{"compound": "SrPdCl6", "space_group": "R-3", "method": "LDA", "B0 [GPa]": 42}
{"compound": "lanthanum cobalt bismuth antimonide La4CoBiSb", "space_group": "No. 38", "system": "+3% [100] uniaxial strain, lateral dimensions fixed", "method": "PBEsol", "N(E) within ~0.2 eV of EF [states/eV per atom]": 0.761, "elastic strain energy [meV/atom]": 8.717, "uniaxial normal stress (compression negative) [GPa]": 3.063}
{"compound": "platinum palladium arsenide PtPd5As", "space_group": "No. 123", "system": "-1.5% biaxial strain parallel to (001)", "method": "r²SCAN", "N(E) within ~0.2 eV of EF [states/eV per atom]": 0.591, "elastic strain energy [meV/atom]": 5.120, "mean in-plane normal stress in the tension-positive convention [GPa]": -3.400}
{"compound": "niobium manganese telluride NbMn2Te6", "space_group": "No. 12", "system": "-0.8% biaxial strain parallel to (010)", "method": "r2SCAN+rVV10", "magnetization M [μB per atom]": 0.53}